Computed values

Task: estimate the r2SCAN result for Ni9IrZn2 (P4/mmm).
Answer: elastic constant (C11) 283 GPa, elastic constant (C12) 166 GPa, elastic constant (C13) 171 GPa, elastic constant (C33) 266 GPa, elastic constant (C44) 134 GPa and elastic constant (C66) 134 GPa